Relaxed structures from a DFT study of the reaction WF5* → WF4* + F* (further dissociation; following WF6 → WF5* + F*; the grafted W is bonded to two O of the surface) on bare monoclinic ZrO2(-111)

They can include metastable forms and reference structures, such as a clean host or a free molecule. Learned potentials proposed many of the starting structures, and made any amorphous part.

A slab (F6O72WZr36), relaxed in r2SCAN+rVV10 with the first 36 atoms held:
115
Lattice="11.9703 0 0 -4.9808 11.1149 0 0 0 25" pbc="T T F"
O 8.003 3.232 6
O 2.352 6.937 6
O -3.298 10.642 6
O 10.682 0.442 6.446
O 5.031 4.147 6.446
O -0.619 7.852 6.446
O 4.436 0.532 6.537
O -1.214 4.237 6.537
O 5.106 7.942 6.537
O 8.232 0.659 6.927
Zr 9.528 2.347 6.899
O 2.582 4.364 6.927
Zr 3.877 6.052 6.899
O -3.069 8.069 6.927
Zr -1.773 9.757 6.899
O 1.8 2.027 7.142
O 8.12 5.732 7.142
O 2.47 9.437 7.142
Zr 3.832 2.599 7.155
Zr -1.819 6.304 7.155
Zr 4.501 10.009 7.155
Zr 6.307 0.128 7.431
Zr 0.589 0.353 7.428
Zr 0.657 3.833 7.431
Zr 6.909 4.058 7.428
Zr 6.976 7.538 7.431
Zr 1.258 7.763 7.428
O 5.876 2.143 7.948
O 0.226 5.848 7.948
O 6.546 9.553 7.948
O -0.562 2.257 8.149
O 5.758 5.962 8.149
O 0.108 9.667 8.149
O 8.593 3.098 8.498
O 2.943 6.803 8.498
O -2.708 10.508 8.498
O 3.779 2.968 9.141
O -1.876 6.688 9.141
O 4.456 10.395 9.121
O 6.693 0.219 9.51
O 1.047 3.931 9.51
O 7.374 7.626 9.515
O 0.232 0.309 9.732
O 6.573 4.024 9.739
O 0.911 7.72 9.739
Zr 5.539 2.078 10.046
Zr -0.121 5.787 10.06
O 4.918 7.873 10.144
Zr 6.226 9.474 10.055
O 4.256 0.474 10.195
O -1.409 4.177 10.154
Zr -0.262 2.308 10.303
Zr 6.05 6.011 10.29
Zr 0.372 9.718 10.306
Zr 8.625 3.631 10.523
Zr 2.979 7.277 10.476
Zr -2.71 11.031 10.497
O 4.105 5.425 10.615
O -1.544 9.143 10.622
Zr 8.465 0.16 10.712
O 9.763 1.73 10.658
Zr 2.783 3.83 10.774
Zr -2.849 7.559 10.794
O 2.46 9.295 11.034
O 1.785 1.909 11.053
O 8.103 5.615 11.097
O 7.298 1.995 11.29
O 1.664 5.687 11.298
O -3.988 9.406 11.296
O 5.133 10.248 11.627
O 4.573 2.939 11.679
O -1.13 6.603 11.672
O -0.187 2.981 12.285
O 6.111 6.604 12.304
O 0.491 10.28 12.385
O 3.324 7.379 12.619
O -2.293 11.1 12.579
O 8.92 3.658 12.654
O 8.11 0.052 12.827
O 2.462 3.788 12.878
O -3.168 7.534 12.924
O 0.116 0.27 13.101
Zr 2.263 9.17 13.135
O 0.897 7.649 13.3
Zr 1.415 1.845 13.417
Zr 7.677 2.059 13.372
Zr 7.796 5.574 13.369
Zr 2.054 5.802 13.397
Zr -3.61 9.584 13.461
Zr 4.539 3.355 13.644
O 6.563 3.874 13.636
Zr 5.197 10.783 13.579
Zr -1.105 7.062 13.669
Zr -0.685 11.02 13.835
Zr -1.175 3.615 13.879
Zr 5.187 7.298 13.922
O 5.821 1.443 14.015
O 0.178 5.301 13.973
O 6.464 9.072 13.993
O -1.542 9.107 14.128
O 9.561 1.668 14.224
O 3.991 5.384 14.199
O 3.363 1.812 14.288
O -2.315 5.466 14.332
O 3.977 9.187 14.298
O 0.279 2.613 14.804
O 6.693 6.395 14.802
F -3.175 10.926 14.98
O 1.088 9.669 15.106
F 2.235 7.279 15.579
F -0.297 7.486 15.858
W 1.15 8.566 16.518
F 2.658 9.317 17.234
F -0.04 9.574 17.478
F 1.175 7.333 17.929

A slab (F6O72WZr36), relaxed in r2SCAN+rVV10 with the first 36 atoms held:
115
Lattice="11.9703 0 0 -4.9808 11.1149 0 0 0 25" pbc="T T F"
O 8.003 3.232 6
O 2.352 6.937 6
O -3.298 10.642 6
O 10.682 0.442 6.446
O 5.031 4.147 6.446
O -0.619 7.852 6.446
O 4.436 0.532 6.537
O -1.214 4.237 6.537
O 5.106 7.942 6.537
O 8.232 0.659 6.927
Zr 9.528 2.347 6.899
O 2.582 4.364 6.927
Zr 3.877 6.052 6.899
O -3.069 8.069 6.927
Zr -1.773 9.757 6.899
O 1.8 2.027 7.142
O 8.12 5.732 7.142
O 2.47 9.437 7.142
Zr 3.832 2.599 7.155
Zr -1.819 6.304 7.155
Zr 4.501 10.009 7.155
Zr 6.307 0.128 7.431
Zr 0.589 0.353 7.428
Zr 0.657 3.833 7.431
Zr 6.909 4.058 7.428
Zr 6.976 7.538 7.431
Zr 1.258 7.763 7.428
O 5.876 2.143 7.948
O 0.226 5.848 7.948
O 6.546 9.553 7.948
O -0.562 2.257 8.149
O 5.758 5.962 8.149
O 0.108 9.667 8.149
O 8.593 3.098 8.498
O 2.943 6.803 8.498
O -2.708 10.508 8.498
O 3.769 2.933 9.139
O -1.871 6.683 9.129
O 4.449 10.373 9.135
O 6.689 0.214 9.524
O 1.046 3.921 9.506
O 7.365 7.627 9.51
O 0.241 0.306 9.733
O 6.561 4.006 9.735
O 0.908 7.728 9.747
Zr 5.545 2.078 10.049
Zr 6.208 9.475 10.047
Zr -0.109 5.784 10.062
O -1.403 4.176 10.165
O 4.923 7.88 10.192
O 4.263 0.464 10.268
Zr -0.271 2.304 10.278
Zr 6.05 6 10.288
Zr 0.383 9.718 10.365
Zr 8.624 3.614 10.515
Zr 2.966 7.274 10.482
Zr -2.691 11.025 10.511
O 9.749 1.725 10.605
O 4.097 5.423 10.574
O -1.555 9.145 10.648
Zr 8.467 0.153 10.74
Zr 2.791 3.845 10.76
Zr -2.844 7.526 10.756
O 2.481 9.29 11.043
O 1.773 1.899 11.061
O 8.101 5.592 11.055
O 7.302 1.978 11.296
O 1.66 5.69 11.28
O -3.998 9.403 11.29
O -1.14 6.597 11.65
O 4.57 2.96 11.661
O 5.232 10.346 11.664
O -0.256 2.859 12.29
O 6.087 6.514 12.306
O 0.492 10.185 12.465
O 8.909 3.635 12.649
O 3.306 7.349 12.629
O -2.412 11.102 12.678
O 8.111 0.021 12.846
O 2.441 3.805 12.84
O -3.21 7.45 12.851
Zr 2.243 9.134 13.165
O 0.859 7.617 13.277
Zr 1.392 1.889 13.353
Zr 7.678 2.042 13.379
Zr 7.78 5.53 13.362
Zr 2.033 5.791 13.424
Zr -3.633 9.469 13.357
O 0.208 0.185 13.601
Zr 4.53 3.343 13.635
Zr 5.191 10.723 13.649
O 6.563 3.841 13.652
Zr -1.143 7.048 13.659
O 5.787 1.455 13.939
Zr -1.197 3.598 13.901
O 0.13 5.272 13.89
Zr 5.174 7.232 13.93
O 6.45 8.954 13.934
Zr -0.7 11.082 13.953
O -1.738 9.074 14.134
O 4.013 5.328 14.176
O 9.548 1.646 14.253
O 3.28 1.844 14.275
O -2.333 5.451 14.337
O 4.001 9.146 14.316
O 0.307 2.679 14.793
O 6.696 6.347 14.804
O 1.373 9.361 15.239
F 2.225 6.912 15.439
F -0.318 7.414 15.82
F -0.713 10.917 15.872
W 1.26 8.225 16.581
F 2.876 8.667 17.321
F 1.211 6.72 17.704
F 0.279 9.202 17.747

A slab (F6O72WZr36), relaxed in r2SCAN+rVV10 with the first 36 atoms held:
115
Lattice="11.9703 0 0 -4.9808 11.1149 0 0 0 25" pbc="T T F"
O 8.003 3.232 6
O 2.352 6.937 6
O -3.298 10.642 6
O 10.682 0.442 6.446
O 5.031 4.147 6.446
O -0.619 7.852 6.446
O 4.436 0.532 6.537
O -1.214 4.237 6.537
O 5.106 7.942 6.537
O 8.232 0.659 6.927
Zr 9.528 2.347 6.899
O 2.582 4.364 6.927
Zr 3.877 6.052 6.899
O -3.069 8.069 6.927
Zr -1.773 9.757 6.899
O 1.8 2.027 7.142
O 8.12 5.732 7.142
O 2.47 9.437 7.142
Zr 3.832 2.599 7.155
Zr -1.819 6.304 7.155
Zr 4.501 10.009 7.155
Zr 6.307 0.128 7.431
Zr 0.589 0.353 7.428
Zr 0.657 3.833 7.431
Zr 6.909 4.058 7.428
Zr 6.976 7.538 7.431
Zr 1.258 7.763 7.428
O 5.876 2.143 7.948
O 0.226 5.848 7.948
O 6.546 9.553 7.948
O -0.562 2.257 8.149
O 5.758 5.962 8.149
O 0.108 9.667 8.149
O 8.593 3.098 8.498
O 2.943 6.803 8.498
O -2.708 10.508 8.498
O 3.755 2.907 9.142
O -1.885 6.648 9.138
O 4.439 10.334 9.133
O 6.682 0.197 9.523
O 1.037 3.913 9.512
O 7.357 7.622 9.509
O 0.246 0.297 9.724
O 6.555 4.006 9.732
O 0.916 7.728 9.743
Zr 5.54 2.075 10.047
Zr 6.212 9.468 10.043
Zr -0.105 5.782 10.081
O 4.287 0.451 10.34
Zr -0.271 2.284 10.279
O -1.388 4.184 10.265
Zr 6.044 5.998 10.305
O 4.927 7.876 10.262
Zr 0.388 9.697 10.365
O 9.721 1.726 10.529
Zr 8.611 3.61 10.513
O 4.082 5.41 10.542
Zr 2.959 7.251 10.489
Zr -2.688 11.013 10.51
O -1.564 9.153 10.59
Zr 8.467 0.154 10.72
Zr 2.779 3.841 10.769
Zr -2.84 7.525 10.758
O 1.778 1.886 11.065
O 8.083 5.592 11.066
O 2.493 9.271 11.07
O 7.293 1.978 11.283
O 1.654 5.688 11.302
O -3.992 9.385 11.29
O -1.072 6.748 11.644
O 5.282 10.427 11.632
O 4.568 2.97 11.65
O -0.343 2.606 12.312
O 6.006 6.412 12.351
O 0.473 9.968 12.533
O 8.868 3.61 12.638
O 3.182 7.303 12.653
O -2.427 11.058 12.67
O 8.092 0.015 12.805
O 2.399 3.742 12.844
O -3.239 7.387 12.854
Zr 2.306 9.145 13.21
Zr 1.384 1.842 13.373
Zr 7.669 2.012 13.374
Zr 7.688 5.49 13.384
Zr -3.638 9.424 13.37
O 0.009 5.197 13.521
Zr 2.059 5.685 13.544
Zr 4.525 3.253 13.631
Zr 5.248 10.774 13.609
Zr -1.251 6.94 13.687
O 0.269 0.127 13.783
O 5.765 1.357 13.838
O 6.556 3.771 13.752
O 6.444 8.884 13.84
Zr -1.216 3.563 13.867
Zr 5.114 7.228 13.991
O 0.934 7.564 13.977
Zr -0.723 11.01 13.95
O 4.031 5.194 14.12
O -1.763 9.012 14.139
O 4.086 9.255 14.21
O 9.532 1.624 14.25
O 3.27 1.776 14.299
O -2.402 5.393 14.36
O 0.325 2.74 14.781
O 6.642 6.346 14.837
F 3.123 7.283 15.227
O 1.652 9.377 15.409
F 1.438 5.766 15.678
F -0.602 7.099 15.801
F -0.638 10.816 15.849
W 1.242 7.786 16.012
F 2.338 7.394 17.442
F 0.259 8.549 17.365

A slab (F6O72WZr36), relaxed in r2SCAN+rVV10 with the first 36 atoms held:
115
Lattice="11.9703 0 0 -4.9808 11.1149 0 0 0 25" pbc="T T F"
O 8.003 3.232 6
O 2.352 6.937 6
O -3.298 10.642 6
O 10.682 0.442 6.446
O 5.032 4.147 6.446
O -0.619 7.852 6.446
O 4.436 0.532 6.537
O -1.214 4.237 6.537
O 5.106 7.942 6.537
O 8.232 0.659 6.926
Zr 9.528 2.347 6.899
O 2.582 4.364 6.926
Zr 3.877 6.052 6.899
O -3.069 8.069 6.926
Zr -1.773 9.757 6.899
O 1.8 2.027 7.142
O 8.12 5.732 7.142
O 2.47 9.437 7.142
Zr 3.832 2.599 7.155
Zr -1.819 6.304 7.155
Zr 4.501 10.009 7.155
Zr 6.307 0.128 7.431
Zr 0.589 0.353 7.428
Zr 0.657 3.833 7.431
Zr 6.909 4.058 7.428
Zr 6.976 7.538 7.431
Zr 1.258 7.762 7.428
O 5.876 2.143 7.948
O 0.226 5.848 7.948
O 6.546 9.553 7.948
O -0.562 2.257 8.149
O 5.758 5.962 8.149
O 0.108 9.667 8.149
O 8.593 3.098 8.498
O 2.943 6.803 8.498
O -2.708 10.508 8.498
O 3.763 2.961 9.142
O -1.869 6.674 9.124
O 4.448 10.357 9.135
O 6.695 0.197 9.511
O 1.048 3.912 9.509
O 7.356 7.64 9.514
O 0.248 0.31 9.728
O 6.559 4.012 9.745
O 0.916 7.704 9.743
Zr 6.209 9.482 10.049
Zr 5.529 2.077 10.054
Zr -0.093 5.763 10.052
O 4.255 0.463 10.189
O -1.399 4.176 10.199
O 4.917 7.882 10.227
Zr -0.285 2.295 10.264
Zr 6.048 6.009 10.324
Zr 0.402 9.684 10.276
Zr 8.61 3.612 10.507
Zr 2.973 7.269 10.537
Zr -2.67 11.036 10.516
O 9.73 1.721 10.575
O 4.097 5.415 10.612
O -1.553 9.149 10.621
Zr 8.451 0.131 10.738
Zr -2.848 7.548 10.729
Zr 2.814 3.827 10.798
O 8.11 5.61 11.047
O 1.755 1.911 11.086
O 2.48 9.264 11.081
O 7.295 1.978 11.283
O 1.653 5.66 11.306
O -3.993 9.42 11.295
O -1.129 6.636 11.622
O 4.543 2.896 11.667
O 5.245 10.381 11.66
O -0.301 2.755 12.31
O 6.049 6.503 12.335
O 0.452 10.199 12.295
O 8.906 3.622 12.643
O -2.375 11.112 12.681
O 8.093 0.068 12.825
O 3.289 7.288 12.762
O -3.181 7.487 12.838
O 2.529 3.753 12.958
Zr 1.325 1.885 13.331
Zr 7.75 5.571 13.334
Zr 2.163 9.198 13.327
Zr 7.666 2.051 13.354
Zr -3.592 9.509 13.358
O 6.53 3.866 13.486
Zr 1.976 5.786 13.484
O 0.83 7.595 13.451
Zr -1.161 6.998 13.598
Zr 5.174 10.778 13.635
O 0.228 0.192 13.65
Zr 4.612 3.273 13.718
O 0.042 5.224 13.714
O 5.704 1.5 13.887
Zr -1.251 3.583 13.905
O 6.471 8.997 13.913
Zr -0.454 10.823 13.911
Zr 5.204 7.382 14.034
O -1.727 9.077 14.25
O 9.524 1.672 14.262
O -2.347 5.451 14.341
O 4.011 9.263 14.294
O 3.974 5.269 14.444
F 3.238 1.664 14.484
O 0.303 2.704 14.779
O 6.76 6.373 14.787
O 1.054 9.985 14.788
F 2.043 6.216 15.529
F 4.936 3.517 15.775
F 4.457 7.153 15.977
W 3.702 5.195 16.418
O 2.607 3.926 16.614
F 5.105 5.027 17.593
F 2.972 6.229 17.764

A slab (F6O72WZr36), relaxed in r2SCAN+rVV10 with the first 36 atoms held:
115
Lattice="11.9703 0 0 -4.9808 11.1149 0 0 0 25" pbc="T T F"
O 8.003 3.232 6
O 2.352 6.937 6
O -3.298 10.642 6
O 10.682 0.442 6.446
O 5.032 4.147 6.446
O -0.619 7.852 6.446
O 4.436 0.532 6.537
O -1.214 4.237 6.537
O 5.106 7.942 6.537
O 8.232 0.659 6.926
Zr 9.528 2.347 6.899
O 2.582 4.364 6.926
Zr 3.877 6.052 6.899
O -3.069 8.069 6.926
Zr -1.773 9.757 6.899
O 1.8 2.027 7.142
O 8.12 5.732 7.142
O 2.47 9.437 7.142
Zr 3.832 2.599 7.155
Zr -1.819 6.304 7.155
Zr 4.501 10.009 7.155
Zr 6.307 0.128 7.431
Zr 0.589 0.353 7.428
Zr 0.657 3.833 7.431
Zr 6.909 4.058 7.428
Zr 6.976 7.538 7.431
Zr 1.258 7.762 7.428
O 5.876 2.143 7.948
O 0.226 5.848 7.948
O 6.546 9.553 7.948
O -0.562 2.257 8.149
O 5.758 5.962 8.149
O 0.108 9.667 8.149
O 8.593 3.098 8.498
O 2.943 6.803 8.498
O -2.708 10.508 8.498
O 3.773 2.984 9.135
O -1.859 6.704 9.119
O 4.454 10.393 9.14
O 6.698 0.219 9.51
O 1.046 3.921 9.507
O 7.37 7.643 9.509
O 0.248 0.316 9.728
O 6.561 4.01 9.741
O 0.908 7.718 9.733
Zr 6.206 9.491 10.047
O 4.244 0.464 10.143
Zr 5.534 2.076 10.058
O -1.411 4.174 10.146
Zr -0.092 5.77 10.051
O 4.921 7.885 10.151
Zr -0.291 2.306 10.265
Zr 6.038 6.014 10.3
Zr 0.41 9.702 10.29
Zr 8.613 3.594 10.498
Zr 2.961 7.321 10.51
Zr -2.669 11.049 10.518
O 9.748 1.729 10.628
O 4.125 5.423 10.647
Zr -2.842 7.564 10.719
O -1.534 9.153 10.688
Zr 8.435 0.13 10.776
Zr 2.8 3.847 10.778
O 8.109 5.607 11.04
O 1.744 1.917 11.071
O 2.47 9.317 11.056
O 7.309 1.97 11.302
O 1.672 5.683 11.288
O -3.985 9.437 11.295
O -1.183 6.545 11.614
O 4.47 2.838 11.655
O 5.231 10.343 11.678
O -0.234 2.903 12.305
O 6.168 6.688 12.311
O 0.516 10.375 12.277
O 8.947 3.678 12.647
O 3.381 7.4 12.586
O 2.633 0.06 12.705
O -3.171 7.493 12.835
O 8.108 0.089 12.895
O 2.497 3.789 12.933
O 6.482 3.959 13.082
O 0.804 7.684 13.051
Zr 7.869 5.524 13.219
Zr 1.373 1.917 13.305
Zr 7.687 2.112 13.406
Zr 2.063 5.888 13.445
Zr 2.164 9.2 13.384
Zr -3.594 9.51 13.361
O 0.228 0.21 13.564
Zr 4.608 3.455 13.613
Zr -1.097 7.083 13.558
Zr 5.206 10.773 13.644
Zr -1.181 3.632 13.924
Zr 5.101 7.304 13.867
Zr -0.42 10.947 13.871
O 5.758 1.63 13.98
O 0.156 5.363 13.955
O 6.542 8.935 14.026
O 4.094 5.415 14.064
O 9.628 1.691 14.2
O -1.692 9.112 14.2
O -2.303 5.507 14.274
O 4.078 9.2 14.291
F 3.275 1.803 14.487
O 0.353 2.711 14.784
O 1.006 9.984 14.79
O 6.666 6.077 14.862
F 2.412 7.228 14.971
F 7.855 3.696 15.302
F 5.337 3.809 15.72
W 6.785 4.876 16.519
F 8.297 5.831 16.948
F 5.539 6 17.265
O 6.918 3.765 17.797

A slab (F6O72WZr36), relaxed in r2SCAN+rVV10 with the first 36 atoms held:
115
Lattice="11.9703 0 0 -4.9808 11.1149 0 0 0 25" pbc="T T F"
O 8.003 3.232 6
O 2.352 6.937 6
O -3.298 10.642 6
O 10.682 0.442 6.446
O 5.032 4.147 6.446
O -0.619 7.852 6.446
O 4.436 0.532 6.537
O -1.214 4.237 6.537
O 5.106 7.942 6.537
O 8.232 0.659 6.926
Zr 9.528 2.347 6.899
O 2.582 4.364 6.926
Zr 3.877 6.052 6.899
O -3.069 8.069 6.926
Zr -1.773 9.757 6.899
O 1.8 2.027 7.142
O 8.12 5.732 7.142
O 2.47 9.437 7.142
Zr 3.832 2.599 7.155
Zr -1.819 6.304 7.155
Zr 4.501 10.009 7.155
Zr 6.307 0.128 7.431
Zr 0.589 0.353 7.428
Zr 0.657 3.833 7.431
Zr 6.909 4.058 7.428
Zr 6.976 7.538 7.431
Zr 1.258 7.762 7.428
O 5.876 2.143 7.948
O 0.226 5.848 7.948
O 6.546 9.553 7.948
O -0.562 2.257 8.149
O 5.758 5.962 8.149
O 0.108 9.667 8.149
O 8.593 3.098 8.498
O 2.943 6.803 8.498
O -2.708 10.508 8.498
O 3.769 2.97 9.147
O -1.859 6.7 9.119
O 4.455 10.385 9.136
O 6.692 0.22 9.506
O 1.052 3.918 9.51
O 7.368 7.645 9.513
O 0.249 0.314 9.727
O 6.56 4.01 9.749
O 0.902 7.71 9.736
Zr 6.211 9.487 10.048
Zr 5.528 2.085 10.058
O -1.405 4.167 10.143
Zr -0.091 5.766 10.052
O 4.245 0.47 10.172
O 4.92 7.89 10.165
Zr -0.285 2.301 10.265
Zr 6.03 6.024 10.32
Zr 0.41 9.7 10.291
Zr 8.621 3.593 10.49
Zr 2.959 7.314 10.51
Zr -2.67 11.045 10.522
O 9.746 1.722 10.615
O 4.106 5.427 10.617
Zr -2.84 7.561 10.718
O -1.536 9.149 10.683
Zr 8.439 0.118 10.755
Zr 2.809 3.845 10.801
O 8.113 5.6 11.031
O 2.461 9.312 11.039
O 1.752 1.909 11.077
O 7.305 1.966 11.29
O 1.667 5.672 11.295
O -3.985 9.437 11.299
O -1.197 6.527 11.618
O 4.532 2.902 11.693
O 5.235 10.349 11.671
O -0.25 2.868 12.307
O 6.135 6.608 12.33
O 0.506 10.353 12.287
O 8.944 3.659 12.631
O 3.354 7.404 12.592
O 2.619 0.052 12.721
O -3.175 7.489 12.833
O 8.104 0.055 12.865
O 2.475 3.758 12.942
O 0.771 7.667 13.048
Zr 7.86 5.522 13.198
Zr 1.361 1.906 13.315
O 6.562 3.899 13.318
Zr 7.672 2.055 13.358
Zr 2.046 5.871 13.437
Zr 2.141 9.18 13.374
Zr -3.609 9.504 13.366
O 0.213 0.199 13.592
Zr -1.117 7.062 13.567
Zr 5.191 10.757 13.641
Zr 4.607 3.437 13.687
Zr -1.196 3.621 13.92
O 0.128 5.342 13.943
Zr 5.048 7.325 13.939
Zr -0.43 10.919 13.888
O 5.75 1.583 14.006
O 4.078 5.387 13.999
O 6.502 8.931 13.977
O 9.56 1.7 14.234
O -1.712 9.093 14.211
O -2.342 5.47 14.303
O 4.043 9.217 14.298
F 3.271 1.804 14.512
O 0.329 2.698 14.788
O 6.72 6.143 14.822
O 0.99 9.948 14.795
F 2.383 7.209 14.951
F 5.365 4.005 15.755
F 4.926 6.964 16.134
W 6.27 5.559 16.655
F 7.659 4.34 16.799
F 7.365 6.843 17.385
O 5.27 5.277 17.997

A slab (F6O72WZr36), relaxed in r2SCAN+rVV10 with the first 36 atoms held:
115
Lattice="11.9703 0 0 -4.9808 11.1149 0 0 0 25" pbc="T T F"
O 8.003 3.232 6
O 2.352 6.937 6
O -3.298 10.642 6
O 10.682 0.442 6.446
O 5.032 4.147 6.446
O -0.619 7.852 6.446
O 4.436 0.532 6.537
O -1.214 4.237 6.537
O 5.106 7.942 6.537
O 8.232 0.659 6.926
Zr 9.528 2.347 6.899
O 2.582 4.364 6.926
Zr 3.877 6.052 6.899
O -3.069 8.069 6.926
Zr -1.773 9.757 6.899
O 1.8 2.027 7.142
O 8.12 5.732 7.142
O 2.47 9.437 7.142
Zr 3.832 2.599 7.155
Zr -1.819 6.304 7.155
Zr 4.501 10.009 7.155
Zr 6.307 0.128 7.431
Zr 0.589 0.353 7.428
Zr 0.657 3.833 7.431
Zr 6.909 4.058 7.428
Zr 6.976 7.538 7.431
Zr 1.258 7.762 7.428
O 5.876 2.143 7.948
O 0.226 5.848 7.948
O 6.546 9.553 7.948
O -0.562 2.257 8.149
O 5.758 5.962 8.149
O 0.108 9.667 8.149
O 8.593 3.098 8.498
O 2.943 6.803 8.498
O -2.708 10.508 8.498
O 3.768 2.974 9.145
O -1.859 6.7 9.12
O 4.456 10.382 9.134
O 6.691 0.217 9.505
O 1.052 3.92 9.511
O 7.368 7.644 9.515
O 0.251 0.316 9.727
O 6.56 4.014 9.746
O 0.901 7.708 9.737
Zr 6.213 9.488 10.047
Zr 5.525 2.087 10.058
O -1.405 4.169 10.14
Zr -0.09 5.766 10.054
O 4.245 0.469 10.168
O 4.921 7.889 10.176
Zr -0.285 2.303 10.265
Zr 6.032 6.024 10.326
Zr 0.41 9.699 10.289
Zr 8.621 3.595 10.487
Zr 2.957 7.311 10.512
Zr -2.669 11.047 10.521
O 9.748 1.725 10.616
O 4.108 5.429 10.625
Zr 8.439 0.12 10.749
Zr -2.839 7.561 10.719
O -1.536 9.149 10.682
Zr 2.809 3.845 10.803
O 8.114 5.602 11.033
O 2.463 9.309 11.039
O 1.752 1.912 11.08
O 7.31 1.967 11.276
O 1.666 5.671 11.302
O -3.984 9.436 11.297
O -1.2 6.525 11.621
O 4.522 2.895 11.687
O 5.238 10.357 11.666
O -0.244 2.877 12.307
O 6.143 6.602 12.345
O 0.503 10.35 12.282
O 8.951 3.666 12.63
O 3.351 7.394 12.597
O 2.619 0.052 12.716
O -3.179 7.486 12.837
O 8.101 0.065 12.852
O 2.488 3.768 12.952
O 0.766 7.667 13.047
O 6.556 3.903 13.238
Zr 7.857 5.515 13.193
Zr 1.365 1.91 13.317
Zr 7.668 2.057 13.342
Zr 2.129 9.185 13.372
Zr -3.609 9.506 13.362
Zr 2.046 5.873 13.453
O 0.217 0.204 13.592
Zr -1.121 7.064 13.569
Zr 5.19 10.772 13.633
Zr 4.616 3.444 13.691
Zr -1.194 3.625 13.92
Zr 5.034 7.353 13.935
Zr -0.435 10.928 13.881
O 5.753 1.582 13.973
O 0.126 5.346 13.952
O 6.502 8.931 13.964
O 4.078 5.394 14.07
O 9.559 1.705 14.226
O -1.714 9.094 14.208
O -2.352 5.469 14.312
O 4.036 9.238 14.273
F 3.277 1.797 14.507
O 0.33 2.699 14.788
O 0.984 9.959 14.792
O 6.686 6.072 14.869
F 2.373 7.236 14.949
F 5.515 3.852 15.666
F 4.999 7.221 16.075
W 6.107 5.571 16.636
F 7.442 4.401 17.155
O 4.745 5.262 17.594
F 7.025 6.815 17.632

A slab (F6O72WZr36), relaxed in r2SCAN+rVV10 with the first 36 atoms held:
115
Lattice="11.9703 0 0 -4.9808 11.1149 0 0 0 25" pbc="T T F"
O 8.003 3.232 6
O 2.352 6.937 6
O -3.298 10.642 6
O 10.682 0.442 6.446
O 5.032 4.147 6.446
O -0.619 7.852 6.446
O 4.436 0.532 6.537
O -1.214 4.237 6.537
O 5.106 7.942 6.537
O 8.232 0.659 6.926
Zr 9.528 2.347 6.899
O 2.582 4.364 6.926
Zr 3.877 6.052 6.899
O -3.069 8.069 6.926
Zr -1.773 9.757 6.899
O 1.8 2.027 7.142
O 8.12 5.732 7.142
O 2.47 9.437 7.142
Zr 3.832 2.599 7.155
Zr -1.819 6.304 7.155
Zr 4.501 10.009 7.155
Zr 6.307 0.128 7.431
Zr 0.589 0.353 7.428
Zr 0.657 3.833 7.431
Zr 6.909 4.058 7.428
Zr 6.976 7.538 7.431
Zr 1.258 7.762 7.428
O 5.876 2.143 7.948
O 0.226 5.848 7.948
O 6.546 9.553 7.948
O -0.562 2.257 8.149
O 5.758 5.962 8.149
O 0.108 9.667 8.149
O 8.593 3.098 8.498
O 2.943 6.803 8.498
O -2.708 10.508 8.498
O 3.76 2.938 9.141
O -1.875 6.671 9.143
O 4.457 10.389 9.124
O 6.684 0.216 9.513
O 1.044 3.911 9.513
O 7.375 7.624 9.514
O 0.243 0.311 9.731
O 6.566 4.013 9.734
O 0.913 7.707 9.748
Zr -0.111 5.775 10.044
Zr 5.516 2.071 10.072
Zr 6.235 9.48 10.059
O 4.254 0.457 10.249
O -1.408 4.178 10.196
O 4.928 7.883 10.169
Zr -0.292 2.296 10.272
Zr 6.054 6.005 10.281
Zr 0.405 9.703 10.311
Zr 8.604 3.615 10.501
Zr 2.981 7.305 10.497
Zr -2.682 10.971 10.525
O 9.739 1.733 10.608
O 4.096 5.429 10.584
O -1.551 9.132 10.608
Zr 8.45 0.131 10.729
Zr 2.832 3.839 10.768
Zr -2.86 7.561 10.794
O 2.485 9.299 11.031
O 1.761 1.871 11.086
O 8.108 5.604 11.077
O 7.291 1.983 11.295
O 1.653 5.664 11.304
O -3.981 9.414 11.291
O 5.182 10.322 11.633
O 4.556 2.96 11.671
O -1.087 6.632 11.668
O -0.255 2.839 12.321
O 6.072 6.538 12.285
O 0.458 10.108 12.342
O 8.897 3.628 12.64
O 3.268 7.343 12.623
O 2.627 0.029 12.766
O 8.112 0.054 12.847
O 2.474 3.714 12.881
O -3.187 7.486 12.902
Zr 1.423 1.772 13.201
Zr 2.18 9.172 13.291
O 0.118 0.271 13.378
Zr 7.599 2.041 13.366
Zr 7.744 5.594 13.357
Zr 2.029 5.74 13.377
O 6.533 3.887 13.554
Zr -1.098 6.967 13.644
Zr -3.575 9.523 13.565
Zr 5.167 10.718 13.605
Zr 4.548 3.402 13.747
O 0.938 7.508 13.662
O 5.639 1.506 13.81
Zr -1.342 3.571 13.838
O 6.419 8.989 13.795
O 0.119 5.138 13.916
Zr 5.143 7.304 13.886
O -1.504 8.944 14.142
Zr -0.39 10.763 14.076
O 3.927 5.412 14.208
O 9.52 1.722 14.262
O -2.349 5.405 14.332
O 4.005 9.144 14.33
O 2.992 1.957 14.661
F 0.257 2.587 14.831
O 6.662 6.395 14.78
O 1.201 9.988 14.815
F -3.456 10.223 15.373
F 4.84 3.168 15.818
F 4.204 0.396 16.176
W 3.137 2.026 16.557
F 2.475 3.754 16.672
O 1.748 1.246 17.088
F 4.146 2.094 18.1
